Simulation summary

When the (11-20) surface of InGa4P5 (R3m) (7.8 Å film) is calculated with DFT (LDA), the ionization potential is 5.36 eV.
We ran DFT (PBEsol) on the (11-20) surface plane of rhombohedral ordered InP0.4As0.6 (R3m) (film 8.5 angstroms in thickness) and found that its ionization potential is 5.04 eV.
We ran DFT (PBE) on the (11-20) surface plane of trigonal SnSi5 (P3m1) (film thickness: 4.0 Å, termination: H) and found that its ionization potential is 5.11 eV.
We ran DFT (PBEsol) on the (010) surface plane of monoclinic ordered AlP0.4As0.6 (Cm) (film 7.9 angstroms in thickness) and found that its ionization potential is 5.54 eV.